First-principles data

r2SCAN+SOC run on LiYbSb [Pnma], holes (remark: The undoped crystal's own electrons and holes change the coefficient by 10 μV/K or more up to 10²¹ per cm³ at 300 K, up to 10²¹ at 600 K and up to 10²¹ at 900 K, and the second set's often at heavier doping and lower temperature too. Those values, of which some even have their sign reversed, hang on the overlap, and on giving electrons and holes the same relaxation time. r2SCAN can close a real gap; The holes are so heavy that they may hop rather than move in bands, which the calculation assumes) finished: Seebeck coefficient at 900 K (doping 1e+18 per cm³) = -73 μV/K, Seebeck coefficient at 900 K (doping 1e+19 per cm³) = -73 μV/K, Seebeck coefficient at 900 K (doping 1e+20 per cm³) = -73 μV/K, Seebeck coefficient at 900 K (doping 1e+21 per cm³) = -80 μV/K
r2SCAN+SOC run on monoclinic Ag3SbS3 [P21/c, monoclinic], hole transport finished: Seebeck coefficient at 600 K (doping 1e+18 per cm³) = 720 μV/K, Seebeck coefficient at 600 K (doping 1e+19 per cm³) = 522 μV/K, Seebeck coefficient at 600 K (doping 1e+20 per cm³) = 324 μV/K, Seebeck coefficient at 600 K (doping 1e+21 per cm³) = 132 μV/K
DFT-r2SCAN run on Ca2YNbO6 [P21/c] finished: rms displacement at 298 K (Ca, a) = 0.088 Å, rms displacement at 298 K (Ca, b) = 0.082 Å, rms displacement at 298 K (Ca, c) = 0.094 Å, rms displacement at 298 K (Y, a) = 0.068 Å, rms displacement at 298 K (Y, b) = 0.064 Å, rms displacement at 298 K (Y, c) = 0.070 Å
HSE06+SOC run on orthorhombic BeMgTe2 [Pmn21, orthorhombic], hole transport finished: highest power factor over relaxation time (with a coefficient of at least 100 microvolt per K, 300 K) = 3.9 ×10¹⁰ W/(m K² s)
PBEsol+U run on RhF4 [Fdd2] finished: strongest infrared line = 503 cm-1, strongest infrared line's intensity = 378 km/mol, total infrared intensity = 1198 km/mol, highest polar longitudinal frequency = 703 cm-1
DFT-r2SCAN run on vuagnatite (CaAlSiO5H), at 300 K finished: lattice thermal conductivity (a) = 8.2 W/(m K), lattice thermal conductivity (b) = 6.5 W/(m K), lattice thermal conductivity (c) = 9.5 W/(m K)
HSE06+SOC run on orthorhombic BaSi6N8 [Imm2, orthorhombic], hole transport finished: Seebeck coefficient at 600 K (doping 1e+18 per cm³) = 752 μV/K, Seebeck coefficient at 600 K (doping 1e+19 per cm³) = 553 μV/K, Seebeck coefficient at 600 K (doping 1e+20 per cm³) = 356 μV/K, Seebeck coefficient at 600 K (doping 1e+21 per cm³) = 166 μV/K
PBEsol+SOC run on IrIn2 [Fddd] finished: superconducting temperature at other mu star (0.10) = 3.0 K, superconducting temperature at other mu star (0.16) = 1.4 K